DFT-PBEsol run on TaAl₂ [P6₂22, #180], at 10 GPa finished: lowest optical phonon at the zone centre (negative if imaginary) = -73.94 cm⁻¹
PET-MAD-S 1.6 (machine-learned potential) run on TiSiC₂ [P4̄m2, #115], -1.5% uniaxial strain along [110] finished: energy relative to the unstrained cell = 1.006 meV/atom, uniaxial stress, positive in tension = -1.866 GPa
DFT-PBEsol run on Sr₂CdAsSb [Cmc2₁, #36] finished: lowest optical phonon at the zone centre (negative if imaginary) = 49.93 cm⁻¹
DFT-PBEsol run on ScGaAl₂N₄ [P3m1, #156] finished: formation energy = -1.29 eV per atom
DFT-r2SCAN run on Ag2CuPbTe4 [I-42m] finished: density of states within about 0.2 eV of the Fermi level = 0.518 states/eV per atom
DFT-r2SCAN run on Zn7S4Te3 [R3m] finished: calculated smallest direct gap = 0.657 eV
DFT-r2SCAN run on RbAg₂AuS₂ [C2/m, #12], +0.8% biaxial strain in the (010) plane finished: static dielectric constant = 7.9
DFT-PBEsol run on TiNb₃V₂Bi₂ [I4mm, #107] finished: density of states within about 0.4 eV of the Fermi level = 0.812 states/eV per atom, shear modulus (Hill average) = 42.99 GPa, Young's modulus (Hill average) = 117.3 GPa, highest zone-centre vibration of the computed cell = 253.5 cm⁻¹, energy of mixing from Ti2VBi and Nb2VBi in the P4/mmm structure = -2.306 meV/atom, Poisson's ratio (Hill average) = 0.365
r²SCAN+SOC run on MgCd₂BeSSe₃ [Pm, #6] finished: mean electron effective mass = 0.18 electron masses
SG4 run on Sc₄HfTiIr₆ [C2/m, #12] finished: formation energy = -0.92 eV per atom
LAK run on CuGaSe2 [P-4m2] (remark: doubtful: it includes the strain energy of another functional's geometry) finished: formation energy = -0.60 eV per atom [expt.: CuGaSe2 (I-42d): formation enthalpy -316.6 kJ/mol]
GW (G0W0@r²SCAN) run on Ba₅AsP₇ [Cm, #8] finished: calculated band gap = 1.50 eV
DFT-HSE06 run on ZnInGaTe₄ [I4̄, #82] finished: formation energy = -0.50 eV per atom
GFN1-xTB (tight binding) run on Mo₂WSe₆ [Cm, #8], at 1 GPa (remark: doubtful: it relaxed to a cell whose proportions differ from the given one's by over 8%) finished: lowest optical phonon at the zone centre (negative if imaginary) = 83.66 cm⁻¹
AM05 run on Au₁₀CoNi [I4/mmm, #139] (remark: not the ground state) finished: density of states within about 0.4 eV of the Fermi level = 0.694 states/eV per atom, spin polarisation near the Fermi level = -51.06 %, largest spin moment on one atom = 1.792 μB
DFT-HSE06 run on FrK4Br5 [Immm], +2.4% uniaxial strain along [010] finished: calculated smallest direct gap = 5.267 eV